Calculated properties

KLaTi2O6 (I-42m), (100) surface, 5.5 Å film / LDA / CBM depth below vacuum: 2.31 eV
Sn2GeSe6 (C2/m), sheet, 3 layers / HSE / CBM depth below vacuum: 5.37 eV
InGaSbAs (R3m), (11-20) surface, 10.8 Å film / HSE / CBM depth below vacuum: 3.83 eV
AuGaTe2 (P3m1), (11-20) facet, film 8.8 angstroms in thickness / LDA / CBM depth below vacuum: 4.49 eV
C2Si (P3m1), (11-20) facet, film 8.8 angstroms in thickness / PW91 / CBM depth below vacuum: 4.90 eV
B3 AlSb, (110) facet, film 8.8 angstroms in thickness / HSE / CBM depth below vacuum: 3.89 eV; vs expt.: electron affinity 3.65 eV (single crystal, (110) face, photoelectric threshold minus gap)
ordered ZnS0.5Te0.5 (P3m1), (11-20) facet, film 4.0 angstroms in thickness / r²SCAN+D3(BJ) / CBM depth below vacuum: 2.67 eV
InTl2GaSe4 (P2/m), (110) surface, 10.2 Å film / GGA-PBEsol / CBM depth below vacuum: 4.85 eV
GeBiSbTe4 (R3m), sheet, 1 layer / HSE (remark: doubtful) / CBM depth below vacuum: 4.80 eV
Te5Se (P2), (100) facet, film 17.4 angstroms in thickness / GGA-PBE / CBM depth below vacuum: 4.59 eV
ordered Hf0.5Zr0.5O2 (I-4m2), (100) facet, film 4.0 angstroms in thickness / GGA-PBE / CBM depth below vacuum: 2.80 eV
NaLuS2 (R-3m), (11-20) facet, film 7.6 angstroms in thickness / r²SCAN / CBM depth below vacuum: 2.34 eV
ordered Ge0.5Si0.5O2 (C2), (001) facet, film 19.0 angstroms in thickness / GGA-PBEsol / CBM depth below vacuum: 5.45 eV
ordered In0.5Ga0.5Se (R3m), nanosheet, 1 ML / PBE+D3(BJ) (remark: doubtful) / CBM depth below vacuum: 4.24 eV
ordered Sc2Se0.5Te2.5 (Cm), nanosheet, 1 ML / rVV10 / CBM depth below vacuum: 4.94 eV
ordered Ga0.2Al0.8As0.8Sb0.2 (R3m), (11-20) facet, film 6.2 angstroms in thickness / GGA-PBE / CBM depth below vacuum: 4.91 eV